When K2Pb2AsSb (space group P3m1) is calculated with r²SCAN, the electron effective mass is 0.30 m0.
When SrCa2In4O9 (space group R32) is calculated with GGA-PBEsol, the electron effective mass is 0.31 m0.
We ran rev-vdW-DF2 on a nanosheet of Sb6SeTe8 (space group C2/m) (2-layer) and found that its electron effective mass is 0.09 m0.
We ran GGA-PBEsol on BaPbCa2SbBiS (space group I4mm) and found that its electron effective mass is 0.28 m0.
When CsIF (space group I4/mmm) is calculated with r²SCAN, the electron effective mass is 1.09 m0.
When YSi2TaO8 (space group I-4m2) is calculated with r²SCAN, the electron effective mass is 2.07 m0.
We ran optB88-vdW on InGa2TeSSe (space group Cm) and found that its electron effective mass is 0.24 m0.
When SrYAgSSe2 (space group Cmcm) is calculated with r²SCAN, the electron effective mass is 0.63 m0.
We ran rev-vdW-DF2 on BaPbO2 (space group Pmc2_1) and found that its electron effective mass is 0.63 m0.
When B8P6SbAs (space group Amm2) is calculated with GFN1-xTB (tight binding), the electron effective mass is 0.48 m0.
When Al5P2As2Sb (space group R3m) is calculated with HSE12, the electron effective mass is 0.32 m0.
We ran HSE06 on Mg2AgInS4 (space group Cm) and found that its electron effective mass is 0.23 m0.